First-principles data

MACE-MPA-0 (machine-learned potential) gives monoclinic Y2MoWO8 (C2, #5) a volume of 12.8 Å³/atom.
PET-OMat-S (machine-learned potential) predicts that rhombohedral MgZn2Sn2Se5 (R3m, #160) has a lowest optical phonon at the zone centre (negative if imaginary) of -66.79 cm⁻¹.
r2SCAN+SOC predicts that tetragonal K2HgSiSe4 (I-42m, #121) has a formation energy of -0.91 eV/atom.
MS-B86bl gives rhombohedral MgZrO3 (R3c, #161) a computed smallest direct gap of 5.098 eV.
PET-OMat-S (machine-learned potential) predicts that orthorhombic Sr2CdBiSb (Cmc21, #36) has a shear modulus (Hill average) of 16.16 GPa, a Young's modulus (Hill average) of 40.45 GPa, a Poisson's ratio (Hill average) of 0.252, a longitudinal speed of sound in a polycrystal of 2.893 km/s, a transverse speed of sound in a polycrystal of 1.666 km/s and an elastic Debye temperature of 167.9 K.
PBEsol gives BiGaO3 (Pcca) (-2.4% uniaxial strain along [001]) an energy relative to the unstrained cell of 1.590 meV/atom and a uniaxial stress, positive in tension of -1.527 GPa.
r²SCAN predicts that tetragonal FePt2Hg (P4/mmm, #123) (remark: without LO-TO splitting) has a highest zone-center phonon of 234 cm-1.
r²SCAN gives tetragonal ZrCo2As2 (I4/mmm, #139) a formation energy of -0.48 eV/atom.
HSE06 gives monoclinic Be2Zn3CdSe2Te4 (C2, #5) (under uniaxial strain of +1% in the [100] direction) a lowest optical phonon at the zone centre (negative if imaginary) of 47.81 cm⁻¹.
TASK gives orthorhombic ordered In0.25Al0.75Sb (Amm2, #38) a computed smallest direct gap of 1.656 eV.
PBEsol predicts that rhombohedral ZnSnAs2 (R3m, #160) has a lattice constant a of 4.139 Å, a lattice constant c of 20.18 Å, a density of 5.558 g/cm³ and a mean distance to the nearest neighbour of 2.495 Å. Measurements on ZnSnAs2 (chalcopyrite, I-42d) find a density of 5.53 g/cm³ (pycnometric).
HSE06 gives rhombohedral CuAl4 (R-3m, #166) a density of states within about 0.2 eV of the Fermi level of 0.296 states/eV per atom.
LDA gives PdAuIn2 (P-3m1) a volume of 20.1 Å³/atom.
LDA predicts that monoclinic NaZn2AlSe3S (Cm, #8) (remark: doubtful) has a hole mass (harmonic mean over directions) of 0.397 m_e.
PBEsol gives tetragonal EuFeGe3 (I4mm, #107) an elastic constant C13 of 69.26 GPa, an elastic constant C33 of 155.7 GPa, an elastic constant C44 of 42.28 GPa, a largest spin moment on one atom of 6.625 μB, a Poisson's ratio (Hill average) of 0.296 and a longitudinal speed of sound in a polycrystal of 4.474 km/s.
CHGNet 0.3.0 (machine-learned potential) gives orthorhombic Ni5Al3 (Cmmm, #65) (remark: doubtful: it relaxed to a cell whose proportions differ from the given one's by over 8%; without LO-TO splitting) a highest zone-center phonon of 367 cm-1.